tetragonal BiZr2 (I4/mmm, #139) by r2SCAN => average DOS within approximately ±0.2 eV of the Fermi level 0.712 states/eV per atom
CoN (F-43m), at 9 GPa by rSCAN => average DOS within approximately ±0.2 eV of the Fermi level 0.692 states/eV per atom, average electron speed at the Fermi level 5.128 10⁵ m/s